According to r2SCAN+rVV10, the P21/c monoclinic phase of ZrO2 with Ge dopants occupying 6.25% of cation sites (film constrained in plane to the (001) net of the polar phase, biaxially strained by -3%, own lowest-energy orientation, alloy modeled by one Zr30Ge2O64 SQS) has an average Born effective charge of Ge of 4.50 e, an average Born effective charge of Zr of 5.30 e and an average Born effective charge of O of -2.62 e.
According to r2SCAN+rVV10, ZrO2:Ge (P21/c monoclinic, Ge on 12.5% of cation sites) with the dopants filling neighbouring cation layers in turn, the layers normal to the b axis of the polar phase (Zr28Ge4O64 cell at its equilibrium lattice parameters) (remark: the monoclinic phase is strongly distorted) has an average Born effective charge of Ge of 4.32 e, an average Born effective charge of Zr of 5.27 e and an average Born effective charge of O of -2.57 e.